compound & space group & system & theory & remark & result \\
\hline
CaYPt₂ intermetallic & Amm2 & - & r2SCAN+SOC & doubtful: it includes the strain energy of another functional's geometry & E_form -1.11 eV per atom \\
Ba₆Mg₆As₅PH₆ & P31m & - & HSE06 hybrid DFT & - & E_form -0.94 eV per atom \\
manganese nickel selenide MnNi₃Se₄ & P4̄3m & - & DFT (PBEsol) & - & N(E) within ~0.4 eV of E_F 0.661 states/eV per atom \\
cobalt nickel vanadium sulfide Co₄NiVS₈ & R3m & neutral S-site vacancy (v_S) (next to 4 Co), 28-atom cell, from the pure elements & PET-OMat-S (machine-learned potential) & - & E_form 2.38 eV \\
In3Se4 & R-3m & Sr substituting for In (3-fold site), 1 in 12 & r2SCAN+D3(BJ) & doubtful & energy of substitution -2.47 eV \\
rubidium lithium zinc oxide RbLiZnO₂ & I4̄m2 & - & HISS & - & calculated E_g^dir 4.850 eV \\
ordered Sn₀.₂₅Ge₀.₇₅Se₂ & C2 & neutral Ge-site vacancy (V_Ge) (site 2 of 2), 36-atom cell, from the pure elements & HSE06 hybrid DFT & - & E_form 2.52 eV \\
TiRh₂ intermetallic & - & (010) film, about 12 Å thick, with Mn for the outermost Ti & r2SCAN meta-GGA & - & net magnetic moment μ 0.62 μ_B/atom \\
lithium barium zirconium sulfide Li₂Ba₂ZrS₅ & C2/m & (010) facet, 4.0 Å film & HISS+SOC & - & calculated VBM–CBM gap 3.86 eV \\
Sr3As2 & Immm & (010) surface, 8.9 Å film & DFT (PBEsol) & - & E_vac − E_VBM 3.10 eV \\
GaAl₂PAs₂(100) surface & Immm & 7.2 Å film & DFT (PBEsol) & - & N(E) within ~0.2 eV of E_F 0.349 states/eV per atom \\
Ru₃CoNi₂Al₆ intermetallic & Amm2 & neutral Ru-site vacancy (V_Ru) (next to 8 Al, 1 Ni and 5 Ru), 24-atom cell, from the pure elements & MS0 & doubtful: it includes the strain energy of another functional's geometry & E_form 1.84 eV \\
monoclinic WP₂(010) surface & - & 9.4 Å film & HSE06 hybrid DFT & - & N(E) within ~0.2 eV of E_F 0.203 states/eV per atom \\
scandium cobalt aluminum germanide Sc₂CoAl₄Ge₂ & I4/mmm & (100) facet, 6.0 Å film & HSE06 hybrid DFT & - & calculated VBM–CBM gap 0.00 eV \\
InGaTe2 & P-3m1 & sheet, 3 layers & MS-B86bl & doubtful & electron affinity (EA) 4.02 eV \\
Ca2MgRh2 & P4/mbm & (100) surface, 6.9 Å film & DFT (PBEsol) & - & N(E) within ~0.2 eV of E_F 0.534 states/eV per atom \\
double perovskite Ba₂YSbO₆ & - & Sn incorporated on the Sb sublattice (Sn_Sb), 1 in 4 & r2SCAN meta-GGA & - & lattice parameter a 8.463 Å; mean dopant–neighbour distance over the 6 closest atoms 2.052 Å; ΔV/V (per-atom volumes) 1.051 % \\
4Hb-TaS₂ & P6₃/mmc & Sb incorporated on the S sublattice (Sb_S) (site 1 of 2), 1 in 24 & HSE03 & - & N(E) within ~0.4 eV of E_F 0.449 states/eV per atom \\
Cu₃AgZn₂Si₂S₈ & P1 & - & r2SCAN meta-GGA & - & electron effective mass 0.25 m0 \\
Ag₃Cu₇ intermetallic & P4/mmm & (101) facet, 5.6 Å film & DFT-LDA & doubtful: it includes the strain energy of another functional's geometry & surface energy γ 1.74 J/m2 \\
Sr₂AuZn₄Sn₃ intermetallic & C222 & - & AM05 & - & N(E) within ~0.4 eV of E_F 0.331 states/eV per atom \\
MgLa2Au3Ga4 & P-4m2 & neutral Ga vacancy (site 2 of 3), 30-atom cell, from the pure elements & DFT (PBEsol) & - & E_form 1.61 eV \\
magnesium scandium molybdenum oxide MgScMoO₄ & Imma & Ta incorporated on the Mo sublattice (Ta_Mo), 12.5% Ta & r2SCAN meta-GGA & doubtful: the cells may differ in a second way, such as a distortion that only some of them made, so their differences needn't come from the stated change & mean dopant–neighbour distance over the 6 closest atoms 2.038 Å \\
indium gallium aluminum phosphide In₃GaAl₄P₈ & P3m1 & neutral P-site vacancy (V_P) (site 3 of 8), 48-atom cell & r2SCAN meta-GGA & - & mean radial shift ⟨Δr⟩ of the defect's first neighbours (negative if inward) -0.276 Å; greatest distance moved by any host atom 0.391 Å \\